{"formula": "SiO2", "sg": "P6222", "xc": "DFT (r2SCAN)", "magnetic moment per atom [μB per atom]": 0.00}
{"formula": "trigonal NiRhGa", "sg": "#164", "xc": "DFT (r2SCAN)", "magnetic moment per atom [μB per atom]": 0.00}
{"formula": "Au5Sn7", "sg": "C2/m", "xc": "r2SCAN+rVV10", "remark": "with most of the surface rearranged", "elongation of the equilibrium crystal shape": 1.07, "flatness of the minimum-surface-energy crystal shape": 1.01, "largest {hkl} Wulff area fraction [%]": 21, "area-averaged γ of the equilibrium crystal shape (ECS) [J/m^2]": 0.704, "formation energy ΔEf for a 5 nm crystallite [eV atom⁻¹]": 0.072, "Wadell sphericity of the Wulff polyhedron": 0.96}
{"formula": "trigonal Ti₂SnO₆", "sg": "#162", "xc": "DFT (r2SCAN)", "magnetic moment per atom [μB per atom]": 0.00}
{"formula": "monoclinic W₂NiP₃", "sg": "#12", "xc": "DFT (r2SCAN)", "theoretical density [g/cm3]": 10.26, "energy above the convex hull of competing phases [meV per atom]": 45, "cohesive energy [eV atom⁻¹]": 5.56, "DOS(EF) [per eV per atom]": 0.37}
{"formula": "tetragonal Mg₂WPt₉", "sg": "#123", "xc": "DFT (r2SCAN)", "heat of formation [eV atom⁻¹]": -0.53}
{"formula": "Ag2ZrTeO6", "sg": "R3", "xc": "hybrid DFT (HSE06)", "atomic volume [Å³/atom]": 14.2}
{"formula": "orthorhombic LiSrBi", "sg": "#62", "case": "(100)-oriented surface", "xc": "DFT (r2SCAN)", "surface formation energy [J/m^2]": 0.67}